Calculated properties

formula; method; remark; inverse areal capacitance of the interface with ions free to relax [m²/F]; relaxed-ion EOT penalty [angstrom]
trigonal La2O3 (0001)/cubic Fe (111) interface; r2SCAN+rVV10; "an idealized interface; this method failed its lab check"; 0.4; 0.1
tetragonal MgF2 (101)/fcc Rh (111) interface; r2SCAN+rVV10; "an idealized interface; this method failed its lab check"; -2.4; -0.8
X1-La2SiO5 (010)/bcc Mo (100) interface; r2SCAN+rVV10; "an idealized interface; this method failed its lab check"; -0.4; -0.2
cubic LaAlO3 (110)/cubic CoSi2 (110) interface; r2SCAN+rVV10; "an idealized interface; this method failed its lab check"; 0.7; 0.2
Pnma CaZrO3(001) on Im-3m Nb(110); r2SCAN+rVV10; "an idealized interface; this method failed its lab check"; -0.3; -0.1
amorphous GeO2 on Ge(001), slab 2 of 3; r2SCAN+rVV10; "an idealized interface; not checked against measurements"; 1.9; 0.7
epitaxial SrHfO3/Ge (001) interface, with 6 added O atoms; r2SCAN+rVV10; "an idealized interface; not checked against measurements"; 5.7; 2.0
cubic SrTiO3 (100)/hexagonal WN (10-10) interface; r2SCAN+rVV10; "carriers leaked into the film; it rests on a soft mode; an idealized interface; this method failed its lab check"; 1.1; 0.4